Computed values

Au6Ag5In (space group Immm), (001) surface, 18.2 Å film by r2SCAN meta-GGA => surface energy σ 1.06 J/m2
211 MAX phase vanadium aluminum carbide by HISS => electronic DOS in a window of about ±0.4 eV centered on the Fermi energy 0.411 states/eV per atom
rhombohedral Mg2In3 (space group R-3m, #166), (10-11)-oriented surface, 11.5 Å film by HISS (remark: doubtful: it includes the strain energy of another functional's geometry) => surface energy σ 0.61 J/m2
tetragonal Sr3Mg4Y (space group P4/mmm, #123), neutral Y vacancy defect, 32-atom cell, from the pure elements by r2SCAN meta-GGA => defect formation energy 1.57 eV
Fe3PtNi2 (space group P4/mmm) by r2SCAN meta-GGA => E_form -0.15 eV atom⁻¹
trigonal La3Co2In4 (space group P3, #143), neutral La vacancy defect, 27-atom cell by DFT-LDA => electronic DOS in a window of about ±0.4 eV centered on the Fermi energy 0.883 states/eV per atom, net spin magnetic moment per cell 0.001 Bohr magnetons, maximum local spin moment 0.002 Bohr magnetons
In15GeN12As4 (space group Fmm2) by DFT-LDA => electronic DOS in a window of about ±0.4 eV centered on the Fermi energy 0.093 states/eV per atom
orthorhombic HfNiP (space group Pnma, #62), (010)-oriented surface, 3.7 Å film by r2SCAN meta-GGA => E_vac − EF 4.30 eV
tetragonal HfZrCN (space group P4mm, #99), neutral Zr on the Hf site (next to 1 C and 5 N), 48-atom cell by DFT (PBEsol) => electronic DOS in a window of about ±0.4 eV centered on the Fermi energy 0.237 states/eV per atom
SrIn8 (space group I4/mmm), (100) surface, 4.9 Å film by r2SCAN+D4 (remark: doubtful: it includes the strain energy of another functional's geometry) => surface energy σ 0.57 J/m2
tetragonal RbLiBr2 (space group P4/nmm, #129), (001)-oriented surface, 9.6 Å film by TASK => valence band maximum below the vacuum level 6.13 eV
trigonal PtSeTe (space group P3m1, #156), neutral Se on the Pt site (site 2 of 5), 45-atom cell, from the pure elements by optB88-vdW (remark: doubtful: it includes the strain energy of another functional's geometry) => defect formation energy 1.36 eV
Ca2Pt6Si3 (space group P31m) by r2SCAN+D3(BJ)-ATM => electronic DOS in a window of about ±0.4 eV centered on the Fermi energy 0.357 states/eV per atom
tetragonal CaCoCuGe2 (space group I-4m2, #119), neutral Ge on the Co site, 25-atom cell by DFT (PBEsol) (remark: doubtful) => net spin magnetic moment per cell 1.55 Bohr magnetons
monoclinic Ba2LaNbO6 (space group C2/m, #12) by RS-DDH => calculated largest energy gap near the Fermi level 5.146 eV, calculated gap between the highest occupied and lowest unoccupied levels 5.146 eV
triclinic Mg4ZnSSe4 (space group P1, #1) by PET-MAD-S 1.6 (machine-learned potential) => E_form -1.38 eV atom⁻¹